DFT results

We ran r2SCAN on ordered Hf0.5Zr0.5O2 in #2 and found that its elastic modulus c44 is 91.2 GPa, its elastic modulus c55 is 94.3 GPa, its elastic modulus c66 is 135 GPa, its elastic modulus c14 is -0.7 GPa, its elastic modulus c15 is -47.6 GPa and its elastic modulus c16 is -4.1 GPa. We ran r2SCAN on PdErAs in #62 and found that its elastic modulus c11 is 170 GPa, its elastic modulus c12 is 84.2 GPa, its elastic modulus c13 is 69.5 GPa, its elastic modulus c22 is 199 GPa, its elastic modulus c23 is 102 GPa and its elastic modulus c33 is 211 GPa. We ran r2SCAN on Zn2Pd6P in #189 and found that its elastic modulus c11 is 203 GPa, its elastic modulus c12 is 140 GPa, its elastic modulus c13 is 160 GPa, its elastic modulus c33 is 154 GPa and its elastic modulus c44 is 73.1 GPa. When C4H4O4 in #7 is calculated with r2SCAN+rVV10, the elastic modulus c46 is 9.1 GPa.